Computed values

crystal	symmetry	theory	bulk modulus [GPa]
Pb5GeSe6	No. 189	DFT (PBEsol)	51
Fe2Pt3Ni4	No. 12	EAM (force field)	195
TiAg8	No. 139	EAM (force field)	95
TiMnCoGe	F-43m	DFT (PBEsol)	217
Ag4ZnCdGe2Se6Te2	Pm	PET-OMAD-S (machine-learned potential)	49
TiPd2Au4	No. 12	EAM (force field)	157
HfFeGe	No. 129	MACE-MPA-0 (machine-learned potential)	133
RhAg2Zn5	No. 139	PET-MAD-S 1.6 (machine-learned potential)	104